When the V_O defect in monoclinic ZrO2 (charge -1, spin 1/2, on the O site with 4 Zr at a mean 2.21 Å, about C1 symmetry, nucleus: Zr with 6 O at 2.10 to 2.29 Å, with the most spin) is calculated with HSE06 (remark: not checked against measurements), the quadrupole interaction constant eQV_zz/h for zirconium-91 is -29.1 MHz and the quadrupolar asymmetry parameter η_Q is 0.22.
When the V_O defect in HfZrO4 (Pc) (polar orthorhombic phase, Hf and Zr in alternate (001) planes, charge +1, spin 1/2, on the O site with 1 Hf and 2 Zr at a mean 2.11 Å, about C1 symmetry, nucleus: Zr with 6 O at 2.10 to 2.22 Å, with the most spin) is calculated with DD-PBE0 on HSE06 geometries, the quadrupole interaction constant eQV_zz/h for zirconium-91 is -56.0 MHz and the site spin magnetisation (Voronoi-cell integration) is 0.274 electrons.